Calculated properties

Rb2CaZnF6 in Fm-3m, O substituting for F, 1 in 24 by DFT (LDA) -> total spin magnetic moment of the cell 1 μ_B, maximum local spin moment 0.855 μ_B
Zr3GeO8 in No. 121, Re_Zr (4-fold site), 16.7% Re doping by DFT-PBEsol -> total spin magnetic moment of the cell 3 μ_B
hexagonal Ni3In, Sn_Ni, 1-in-18 replacement by DFT (LDA) (remark: doubtful) -> total spin magnetic moment of the cell 0.000 μ_B
monoclinic indium niobate, Cu_In, 12.5% Cu doping by DFT-PBEsol -> total spin magnetic moment of the cell 2 μ_B, maximum local spin moment 0.912 μ_B
SnSi11 in No. 157, neutral Va_Si (site 5 of 5), cell size N_atoms = 36 by DFT-PBEsol (remark: doubtful) -> total spin magnetic moment of the cell 0.250 μ_B, maximum local spin moment 0.051 μ_B
InGa3Al2N6 in No. 156, neutral Va_N (site 4 of 6), cell size N_atoms = 36 by DFT-PBEsol (remark: doubtful) -> total spin magnetic moment of the cell 0.123 μ_B, maximum local spin moment 0.014 μ_B
ilmenite-type nickel titanate, Cu_Ni, 25% Cu doping by DD-r2SCANH (remark: not the ground state) -> total spin magnetic moment of the cell 7 μ_B, maximum local spin moment 1.711 μ_B
BaCaBiBr in No. 166, neutral Br_Bi, cell size N_atoms = 32 by DFT (r2SCAN) -> total spin magnetic moment of the cell 2 μ_B, maximum local spin moment 0.107 μ_B
CoPt9Sn2 in No. 123, neutral Pt_Sn, cell size N_atoms = 24 by DFT (r2SCAN) (remark: not the ground state; doubtful) -> total spin magnetic moment of the cell 7.235 μ_B
hcp nickel in No. 194, Au_Ni, 1-in-36 replacement by r2SCAN-L (remark: doubtful) -> total spin magnetic moment of the cell 22.59 μ_B
wurtzite-derived Zn3MoN4, Si_N (site 2 of 3), 1-in-16 replacement by BLYP -> total spin magnetic moment of the cell 0.999 μ_B, maximum local spin moment 0.353 μ_B
WMo3Se6Te2 in No. 8, Bi_Se (site 1 of 3), 1-in-12 replacement by hybrid DFT (HSE06) (remark: doubtful) -> total spin magnetic moment of the cell 0.500 μ_B, maximum local spin moment 0.188 μ_B
Mg3ZnO4 in Imm2, neutral Zn vacancy, 32-atom cell by DFT (r2SCAN) -> total spin magnetic moment of the cell 2 μ_B, maximum local spin moment 0.313 μ_B
CsB3H8 in Cmcm, C substituting for B (5-fold site), 1 in 18 by DFT (r2SCAN) -> total spin magnetic moment of the cell 1 μ_B, maximum local spin moment 0.085 μ_B
K2CdSn in No. 63, Al_Cd, 1-in-8 replacement by DFT-PBEsol (remark: doubtful) -> total spin magnetic moment of the cell 0.248 μ_B, maximum local spin moment 0.013 μ_B
sodium niobate (NaNbO3) in No. 26, neutral Va_O (site 1 of 4), cell size N_atoms = 40 by DFT (r2SCAN) (remark: doubtful) -> total spin magnetic moment of the cell 0.221 μ_B, maximum local spin moment 0.021 μ_B